DFT results

C₁₆H₂₀FNO₂ (P1, triclinic) / r²SCAN+rVV10 / energy of formation: -0.22 eV/atom
Zn₂MnSbO₆ (P2₁/m, monoclinic) / r²SCAN+U / energy of formation: -1.72 eV/atom